Within PBE0-D3(BJ)//ωB97X-D3(BJ), the gas-phase dissociative electron attachment e⁻ + AlH2(iBu) → AlH(iBu)⁻ + H (remark: not checked against measurements) is found to have a thermochemical threshold energy at 0 K of 2.43 eV.
the gas-phase EI fragmentation pathway GeH$_{2}$Br + e⁻ → GeH$_{2}$ + Br⁺ + 2e⁻ was studied in B2GP-PLYP-D3(BJ)//ωB97X-D3(BJ) (remark: not checked against measurements), where its thermochemical threshold energy at 0 K equals 14.16 eV.
dissociative electron attachment to gas-phase TaHCl$_{4}$ yielding H⁻ and TaCl$_{4}$ was studied in CCSD(T)//ωB97X-D3(BJ) (remark: not checked against measurements), where its thermochemical threshold energy at 0 K equals 1.76 eV.
Within r2SCAN-D4//ωB97X-D3(BJ), the gas-phase EI fragmentation pathway VOBr$_{3}$ + e⁻ → VBr$_{3}$ + O⁺ + 2e⁻ (remark: not checked against measurements; the double hybrid and the other functionals disagree) is found to have a thermochemical threshold energy at 0 K of 19.84 eV.
Within ωB97M-V//ωB97X-D3(BJ), the gas-phase dissociative electron attachment e⁻ + TiCp2Cl2 → TiCpCl2 + Cp⁻ (remark: not checked against measurements) is found to have a thermochemical threshold energy at 0 K of 0.37 eV.
the gas-phase ion-pair formation e⁻ + Hf(NEtMe) → Hf⁺ + NEtMe⁻ + e⁻ was studied in B2GP-PLYP-D3(BJ)//ωB97X-D3(BJ) (remark: not checked against measurements; an atom's spin-orbit lowering may be too small), where its thermochemical threshold energy at 0 K equals 9.93 eV.
Within PBE0-D3(BJ)//ωB97X-D3(BJ), the gas-phase ion-pair formation e⁻ + Si(nPr)F2 → SiF2⁻ + nPr⁺ (rearranged) + e⁻ (remark: not checked against measurements) is found to have a thermochemical threshold energy at 0 K of 8.51 eV.
the gas-phase dissociative ionization e⁻ + GeFCl → GeF + Cl⁺ + 2 e⁻ was studied in CCSD(T)//ωB97X-D3(BJ) (remark: not checked against measurements), where its thermochemical threshold energy at 0 K equals 17.09 eV.
the reaction RuF2(CO)(g) + e⁻ → RuF2⁻(g) + CO(g) was studied in r2SCAN-D4//ωB97X-D3(BJ) (remark: not checked against measurements), where its thermochemical threshold energy at 0 K equals -0.40 eV.
the gas-phase dissociative ionization e⁻ + GeMe3Cl → GeMe3⁺ + Cl + 2 e⁻ was studied in B2GP-PLYP-D3(BJ)//ωB97X-D3(BJ) (remark: not checked against measurements), where its thermochemical threshold energy at 0 K equals 10.73 eV.
Within PBE0-D3(BJ)//ωB97X-D3(BJ), the gas-phase dissociative ionization e⁻ + SiMe(NEt2) → Si(NEt2)⁺ + CH3 + 2 e⁻ (remark: not checked against measurements) is found to have a thermochemical threshold energy at 0 K of 9.10 eV.
Within ωB97M-V//ωB97X-D3(BJ), the gas-phase EI fragmentation pathway TeO$_{2}$Br + e⁻ → TeO$_{2}$ + Br⁺ + 2e⁻ (remark: not checked against measurements) is found to have a thermochemical threshold energy at 0 K of 12.39 eV.
the gas-phase dissociative electron attachment e⁻ + SiMe(OEt) → SiMe + OEt⁻ was studied in B2GP-PLYP-D3(BJ)//ωB97X-D3(BJ) (remark: not checked against measurements), where its thermochemical threshold energy at 0 K equals 3.10 eV.
Within r2SCAN-D4//ωB97X-D3(BJ), the gas-phase dissociative electron attachment e⁻ + Ir(CNMe) → Ir + CNMe⁻ (as loosely held pieces) (CNMe: methyl isocyanide) (remark: not checked against measurements) is found to have a thermochemical threshold energy at 0 K of 3.20 eV.
the gas-phase dissociative electron attachment e⁻ + BMe3(OH2) → BMe2(OH2) + CH3⁻ was studied in ωB97M-V//ωB97X-D3(BJ) (remark: not checked against measurements), where its thermochemical threshold energy at 0 K equals 4.30 eV.
Within B2GP-PLYP-D3(BJ)//ωB97X-D3(BJ), the gas-phase reaction e + Ru(NH$_{2}$) → NH$_{2}$⁺ + Ru + 2e (remark: not checked against measurements; an atom's spin-orbit lowering may be too small) is found to have a thermochemical threshold energy at 0 K of 13.72 eV.